DFT results

crystal; system; method; remark; ΔE_B(Zn 1s, initial state) with respect to the pristine-film Zn average [eV]; initial-state zinc 1s core-electron binding energy minus that of the same atom without the defect [eV]
amorphous Ga-Zn oxide (Ga:Zn = 2:1); "Zn atom (bonded to 4 O; 3.36 Å from the defect) at an O vacancy (charge 0; the missing O was bonded to 3 Ga; nearest metals Ga at 1.4 Å, Ga at 2.2 Å, Ga at 2.8 Å, Zn at 3.3 Å and Ga at 3.3 Å)"; r2SCAN meta-GGA; "not checked against measurements; a learned potential made the glass; with the core hole its sign may differ"; 0.24; 0.17
amorphous In-Zn oxide (In:Zn = 1:5); "Zn atom (bonded to 4 O; 3.60 Å from the defect) at an O vacancy holding two H (charge 0; as two H on metals; the missing O was bonded to 2 In and 2 Zn; nearest metals Zn at 1.9 Å, In at 2.2 Å, In at 2.5 Å, Zn at 2.7 Å and Zn at 3.6 Å)"; r2SCAN meta-GGA; "not checked against measurements; a learned potential made the glass; with the core hole its sign may differ"; -0.16; 0.02
amorphous In-Zn oxide (In:Zn = 1:2); "Zn atom (bonded to 4 O; 3.81 Å from the defect) at an O vacancy holding one H (charge +1; as H on metal; the missing O was bonded to 3 Zn; nearest metals Zn at 1.7 Å, Zn at 1.8 Å, Zn at 2.7 Å, Zn at 2.9 Å and Zn at 3.2 Å)"; r2SCAN meta-GGA; "not checked against measurements; a learned potential made the glass; without the cell's charged background, about 0.2 eV higher per unit of positive charge; with the core hole its sign may differ"; -0.08; -0.11
amorphous In-Ga-Zn-O (In:Ga:Zn = 1:3:6); "Zn atom (bonded to 4 O; 2.89 Å from the defect) at an O vacancy with one H 4.2 Å away (charge -1; as H on metal; the missing O was bonded to 1 Ga and 3 Zn; the metals nearest to the vacant site are Zn at 1.4 Å, Zn at 1.4 Å, Zn at 1.6 Å, Zn at 3.4 Å and Zn at 3.4 Å)"; r2SCAN meta-GGA; "not checked against measurements; a learned potential made the glass; metals trap two of the electrons, and in HSE06 such forms are almost never as stable as charge +1; without the cell's charged background, about 0.2 eV higher per unit of positive charge; with the core hole its sign may differ"; 0.09; -0.07
amorphous InGaZnO4 of low density (4.75 g/cm³); "Zn atom (bonded to 4 O; 3.16 Å from the defect) at an O vacancy with one H 4.1 Å away (charge +1; as H on metal; the missing O was bonded to 2 Ga and 1 Zn; the metals nearest to the vacant site are Zn at 2.0 Å, Ga at 2.5 Å, Ga at 3.3 Å, In at 3.6 Å and In at 3.7 Å)"; r2SCAN meta-GGA; "not checked against measurements; a learned potential made the glass; includes a lasting rearrangement of the glass; without the cell's charged background, about 0.2 eV higher per unit of positive charge; with the core hole its sign may differ"; -0.32; 0.30
a-GaZnO (Ga:Zn = 1:2); "Zn atom (bonded to 4 O; 2.97 Å from the defect) at interstitial H (charge -1; as a hydroxyl; nearest metals Ga at 2.3 Å, Ga at 2.5 Å, Ga at 2.5 Å, Zn at 3.0 Å and Zn at 3.5 Å)"; r2SCAN meta-GGA; "not checked against measurements; a learned potential made the glass; metals trap two of the electrons, and in HSE06 such forms are almost never as stable as charge +1; without the cell's charged background, about 0.2 eV higher per unit of positive charge; with the core hole its sign may differ"; -0.32; 0.28
a-InZnO (In:Zn = 1:3); "Zn atom (bonded to 3 O; to 4 O without the defect; 1.77 Å from the defect) at an O vacancy with one H 4.1 Å away (charge -1; as H on metal; the missing O was bonded to 1 In and 3 Zn; the metals nearest to the vacant site are In at 1.4 Å, Zn at 1.8 Å, Zn at 2.1 Å, Zn at 2.7 Å and Zn at 3.3 Å)"; r2SCAN meta-GGA; "not checked against measurements; a learned potential made the glass; it may ionize in a larger cell; metals trap two of the electrons, and in HSE06 such forms are almost never as stable as charge +1; without the cell's charged background, about 0.2 eV higher per unit of positive charge; with the core hole its sign may differ"; 0.58; 0.74
amorphous Ga-Zn oxide (Ga:Zn = 1:5); "Zn atom (bonded to 4 O; 3.41 Å from the defect) at interstitial H (charge +1; as a hydroxyl; nearest metals Zn at 2.5 Å, Ga at 2.5 Å, Zn at 2.5 Å, Zn at 2.6 Å and Zn at 2.7 Å)"; r2SCAN meta-GGA; "not checked against measurements; a learned potential made the glass; without the cell's charged background, about 0.2 eV higher per unit of positive charge; with the core hole its sign may differ"; 0.48; 0.03
amorphous In-Ga-Zn oxide (In:Ga:Zn = 5:1:6); "Zn atom (bonded to 5 O; to 4 O without the defect; 2.34 Å from the defect) at an O vacancy with one H 3.7 Å away (charge -1; as H on metal; the missing O was bonded to 2 In and 2 Zn; the metals nearest to the vacant site are Zn at 1.8 Å, In at 2.0 Å, Zn at 2.3 Å, In at 2.7 Å and In at 3.4 Å)"; r2SCAN meta-GGA; "not checked against measurements; a learned potential made the glass; it may ionize in a larger cell; metals trap two of the electrons, and in HSE06 such forms are almost never as stable as charge +1; without the cell's charged background, about 0.2 eV higher per unit of positive charge; with the core hole its sign may differ"; 0.08; -0.13
amorphous Ga-Zn oxide (Ga:Zn = 1:1); "Zn atom (bonded to 4 O; to 3 O without the defect; 2.95 Å from the defect) at an O vacancy holding one H (charge +1; as H on metal; the missing O was bonded to 2 Ga and 1 Zn; nearest metals Ga at 1.8 Å, Ga at 2.7 Å, Zn at 3.0 Å, Zn at 3.5 Å and Ga at 3.6 Å)"; r2SCAN meta-GGA; "not checked against measurements; a learned potential made the glass; without the cell's charged background, about 0.2 eV higher per unit of positive charge; with the core hole its sign may differ"; 0.64; -0.05
a-InZnO (In:Zn = 1:1); "Zn atom (bonded to 4 O; 3.28 Å from the defect) at interstitial H (charge -1; as a hydroxyl; nearest metals Zn at 2.3 Å, Zn at 2.5 Å, In at 2.8 Å, Zn at 3.3 Å and In at 3.3 Å)"; r2SCAN meta-GGA; "not checked against measurements; a learned potential made the glass; it may ionize in a larger cell; metals trap two of the electrons, and in HSE06 such forms are almost never as stable as charge +1; without the cell's charged background, about 0.2 eV higher per unit of positive charge; with the core hole its sign may differ"; -0.02; -0.08